Calculated properties

methylated a-SiO2 (SiOCH model) with 2.8 Si-CH3 and 1.4 OH per nm², reaction OH* + pyrrole → NC4H4* + H2O, 1.45 nm² supercell, gas pressure 10 Pa by transition-state theory on ωB97M-V//r2SCAN+rVV10 (remark: r2SCAN+rVV10 missed its lab check on sticking probabilities; one patch of a glass that a learned potential made; the slab may have a lower form) -> Arrhenius activation energy Ea with the adsorbed state as initial state, T = 250 °C 1.97 eV, log10 of the rate constant from the adsorbed state in s⁻¹ at 250 °C -7.2, decadic logarithm of the reverse reaction rate constant, k in s⁻¹, at 250 °C -1.9, decadic logarithm of the reaction probability per incident molecule at 250 °C -17.6